r²SCAN run on glassy Ga₂O₃, O atom (bonded to 3 Ga; 3.34 Å from the defect) at an O vacancy (charge 0; the missing O was bonded to 3 Ga; nearest metals Ga at 1.3 Å, Ga at 1.7 Å, Ga at 2.4 Å, Ga at 3.3 Å and Ga at 3.7 Å) (remark: not checked against measurements; a learned potential made the glass; with the core hole its sign may differ) finished: initial-state chemical shift of the O 1s binding energy from its mean in the defect-free film = -0.27 eV, initial-state O 1s core-level shift (CLS) from the same atom's binding energy in the pristine structure = -0.08 eV
ωB97M-V//ωB97X-D3(BJ) run on gas-phase dissociation Fe(chd)(CO)2⁺ → Fe(CO)2 + chd⁺, chd: 1,3-cyclohexadiene (remark: not checked against measurements) finished: 0 K dissociation energy = 3.58 eV
rev-vdW-DF2 run on Si₂H₆* dissociation to SiH₃SiH₂* + H* on Si/Mo(110) with 10.7 Si atoms/nm², periodic surface cell of 1.12 square nanometres finished: stretched Si-H bond length in the TS geometry (bond breaking) = 1.62 angstrom, ν‡ (magnitude of the imaginary frequency, fixed slab) = 135 1/cm, Q_ads^TS (Bader, net) = -0.10 e, zero-point vibrational energy correction to the forward reaction barrier = -0.06 eV
PBE0-D3(BJ)/SMD//B3LYP-D4 run on Ge–Si bond oxidation by peracetic acid in water (GeF₃–SiH₃ cluster model of SiGe), reactants plus 3 explicit H2O, etchant conc. 1 M, multistep oxidative route (remark: this method missed its lab check) finished: complexation free energy at 25 °C (reactant complex minus separated reactants) = 22.5 kJ/mol, Gibbs energy of the first transition state relative to the separated reactants (Si-O forms, Ge-Si breaks and H transfer, 25 °C) = 34.1 kJ/mol, free-energy change at 25 °C from the separated reactants to the intermediate with the bond broken and the site left vacant = -42.0 kJ/mol, Gibbs energy of the second transition state relative to the separated reactants (2 Ge-O bonds form, O-O breaks and 2 H transfers, 25 °C) = 11.7 kJ/mol, product-complex free energy at 25 °C, referenced to the free reactants = -432.7 kJ/mol
r2SCAN+rVV10 run on clean MgO(100) slab, reaction Mg(Me2amd)* + H(Me2amd)(g) → Mg(Me2amd)2* + H* (on O) (Me2amd = N,N'-dimethylacetamidinate) at a top Mg atom (originally bonded to 5 O), in-plane supercell area: 1.41 nm2 (remark: not checked against measurements; a state may be metastable) finished: reaction energy for uptake of the ligand = -0.28 eV
PBEsol on HSE06 geometries run on α-quartz SiO2 (space group P3221), interstitial O, charge -1, spin 1/2, about C1 symmetry, nucleus: O with 2 Si at 1.59 to 1.62 Å, 4.45 Å from the atom with the most spin finished: isotropic ¹⁷O HFCC = -9.66 MHz, uniaxial hyperfine constant b of the oxygen-17 nucleus (A∥ = a + 2b) = -3.07 MHz, ¹⁷O quadrupole coupling constant = -5.57 MHz, N↑ − N↓ in the atom's Voronoi cell = 0.019 electrons
r2SCAN+rVV10 run on HfSiO₄ with an amorphous structure, reaction Si-O + H2 → Si-H + H-O of one molecule with one Si-O bond, for one representative 1.61 Å Si–O bond, attacked Si coordinated by 4 O, leaving O by 2 Si, Si–O–Si angle 136° (remark: a learned potential made the glass) finished: ZPE correction to the energy of the unreacted molecule next to the bond (relative to the free gas and bare glass) = 0.08 eV
HSE06 on r2SCAN geometries run on low-density a-InGaZnO₄ (ρ = 4.75 g/cm³), Zn atom (bonded to 5 O; 2.13 Å from the defect) at an O vacancy (charge +2; the missing O was bonded to 1 In, 1 Ga and 2 Zn; nearest metals Zn at 2.0 Å, Ga at 2.1 Å, Zn at 2.1 Å, In at 2.9 Å and Zn at 3.1 Å) (remark: such values missed their lab check; a learned potential made the glass) finished: QCC C_Q for Zn-67 = -26.1 MHz